First-principles data

Crystal & Symmetry & Case & experiment & Method & Result \\
\hline
monoclinic CdSbS$_2$Br & C2/m, #12 & - & - & PBE & ρ 4.83 g/cm3; energy above the lowest-energy combination of other phases 14 meV per atom; energy of cohesion 2.71 eV/atom \\
FeAlTiO5 & Cmc21 & - & - & r2SCAN+U & ρ 4.05 g/cm3; energy above the lowest-energy combination of other phases 37 meV per atom \\
orthorhombic BF$_3$ & Cmcm, #63 & - & BF3 (phase not stated): density = 1.87 g/cm³ (143 K, solid, relative density) & optB86b-vdW & ρ 2.06 g/cm3; energy above the lowest-energy combination of other phases 12 meV per atom \\
monoclinic FeNbO$_4$ & P2/c, #13 & - & - & r2SCAN & ρ 5.41 g/cm3; energy above the lowest-energy combination of other phases -1 meV per atom; energy of cohesion 6.13 eV/atom \\
triclinic K$_2$Ba$_4$W$_2$O$_{11}$ & P1, #1 & - & - & r2SCAN & ρ 5.90 g/cm3; energy of cohesion 5.70 eV/atom \\
orthorhombic LiIrGe & Pnma, #62 & non-spin-polarized & - & r2SCAN & ρ 9.53 g/cm3; energy of cohesion 4.68 eV/atom; DOS(E$_F$) 0.31 per eV per atom \\
tetragonal MnO$_2$ & I4/m, #87 & - & density = 4230 kg/m³ (cryptomelane, α); MnO2 (phase not stated): cohesive energy = 4.5 eV per atom & r2SCAN+rVV10 & ρ 4.36 g/cm3; energy above the lowest-energy combination of other phases 35 meV per atom; energy of cohesion 5.09 eV/atom \\
AgFeS2 & I-42d & - & density = 4.53 g/cm³ (chalcopyrite) & PBE & ρ 4.58 g/cm3; energy above the lowest-energy combination of other phases 112 meV per atom; energy of cohesion 3.68 eV/atom \\